(112̄0)-oriented In₂AlNAs₂ surface in P3m1, No. 156, 5.9 Å thin film by PET-MAD-S 1.6 (machine-learned potential) → surface energy per unit area 0.66 J/m2
SrAg₆Sn₂ in P4/mmm, No. 123, Vac_Sn× center, 36-site supercell by BEEF-vdW → electronic density of states near the Fermi level (within about 0.4 eV) 0.353 states/eV per atom
Sc₃Al₃N₂O₆ in C2/m, No. 12 by HSE → theoretical width of the largest electronic gap close to EF 4.356 eV, theoretical occupied-unoccupied gap 4.356 eV
(010)-oriented NiAuSn₄ surface in P2₁/c, No. 14, 12.7 Å thin film by HSE → electronic density of states near the Fermi level (within about 0.2 eV) 0.407 states/eV per atom